Simulation summary

## RbFeMo2O8 [P-3m1]
rVV10 results
calculated minimum direct band gap: 1.06 eV

## tantalum trichloride [C2/m]
BLYP results
remark: it relaxed far from the starting structure
formation enthalpy: -1.25 eV/atom
lab value: TaCl3 (phase not stated): formation enthalpy -581.6 kJ/mol (298 K)